{"compound": "InAlS₃", "space_group": "P6₁", "method": "an independent-particle absorption spectrum (r2SCAN+rVV10, shifted to HSE06's gap)", "calculated energy of the absorption threshold above the fundamental gap [eV]": 0.16, "birefringence value (Δn) at λ = 589 nm": 0.003, "index of refraction at 589 nm": 2.40}